At the HSE06 level, Mg5(HAsO4)2(AsO4)2·10H2O (P-1) shows a formation enthalpy of -1.48 eV per atom.

At the r²SCAN level, Nb5Pd4Au6 (001) (No. 86) shows an E_surf of 1.97 J/m2.

According to r²SCAN, the (001) surface of Ti3Os2Cd2 (I4/mmm) has a work function of 3.54 eV.

According to HSE06, La2S3 (No. 206) has a calculated electronic band gap of 3.35 eV. Experiment gives La2S3 (phase not stated) a band gap of 2.91 eV.

At the r²SCAN+rVV10 level, the (261) surface of Rb5Ce2GdS8 (C2/m) shows an E_surf of 0.43 J/m2.

According to revTPSS, Pt4ZnAl4Si3 (No. 160) has a volume of 16.4 Å3/atom.

According to r²SCAN+rVV10, the (0001) surface of HfMo2O8 (P-3m1) has a depth of the valence band maximum below the vacuum level in semilocal DFT of 9.18 eV and an electron affinity χ from a semilocal functional of 5.42 eV.

According to r²SCAN+rVV10, GeAs2O7 (No. 34) has a ρ of 4.37 g/cm^3, a signed distance to the hull of all other phases (positive above) of 61 meV atom⁻¹ and a cohesive energy of the solid of 4.41 eV per atom.

At the r²SCAN+rVV10 level, Cs10Ag5MnTa4Te20 (No. 70) shows a formation enthalpy of -0.76 eV per atom.

According to r²SCAN, CaPb2MgO6 (No. 146) has a signed distance to the hull of all other phases (positive above) of 34 meV atom⁻¹ and a cohesive energy of the solid of 4.49 eV per atom.

At the a search for surface states (r²SCAN) level, Sn(SO4)2 (No. 14) (remark: may differ on a face or cut of like energy) shows a calculated combined extension of occupied and unoccupied surface states into the gap of 2.11 eV, a calculated extension of filled surface states into the gap from the valence band edge of 1.52 eV and a calculated energy depth to which empty surface states extend into the bandgap of 0.58 eV.

At the HSE06 level, MgSnAs2 (No. 33) shows a calculated direct gap E_g^dir of 1.38 eV.

At the r²SCAN level, Li2NiGe (No. 216) shows a net spin moment of 0.00 μ_B/atom.

According to r²SCAN+U+rVV10, Co6O7 (No. 12) has a net spin moment of 0.00 μ_B/atom.

At the r²SCAN level, the (010) surface of Ca4HfTi3O12 (P21/c) shows an E_surf of 1.27 J/m2.

According to r²SCAN+rVV10, In9Sn7PTe15 (10-11) (No. 166) has an E_surf of 0.45 J/m2.

At the DD-RSH-CAM with spin-orbit coupling level, ZnSnP2 (P-4m2) shows a calculated E_g^dir − E_g (DD-RSH-CAM) of 0.03 eV.

According to r²SCAN+rVV10, B3AsP2 (Cc) has a volume of 12.2 Å3/atom.

At the r²SCANh level, Lu4BiTa11O36 (No. 2) shows a volume of 12.2 Å3/atom.

According to r²SCAN, Li2SrBr4 (No. 12) has a net spin moment of 0.00 μ_B/atom.

According to r²SCAN, Co4Ni4PtAl (111) (No. 65) has an E_surf of 2.35 J/m2.

At the r²SCAN+rVV10 level, Cd2In2Se5 (No. 5) shows a bulk modulus K of 34 GPa.

According to r²SCANh, Ag7MnHfV7F48 (C2/m) has a formation enthalpy of -2.69 eV per atom.

At the r²SCAN level, SrMgB2O5 (100) (No. 14) shows an ionisation energy of 6.05 eV.